First-principles data

Q: What does r2SCAN+rVV10 give for the reaction Hf-O + NH3 → Hf-NH2 + H-O of one molecule with one Hf-O bond in glassy HfSiO4 (attack at the Hf of one HfO7 unit, 2.16 Å bond taken as typical, leaving O shared by 3 Hf at 90° and 147° to this bond) (remark: a learned potential made the glass; other bonds change too)?
A: The zero-point energy correction to the pre-reaction complex energy (relative to the free gas and the empty glass) is 0.16 eV.